First-principles data

SiF₃I(ads) on hex. MoSi₂(101̄1) (Si-term.)
functional: rev-vdW-DF2
ΔZPE_ads: 0.02 eV
adsorbate net charge from Bader charge analysis: -0.03 e
work function change upon adsorption at one adsorbate per 1.07 nm²: 0.07 eV
maximum harmonic vibrational wavenumber of the adsorbate: 947 1/cm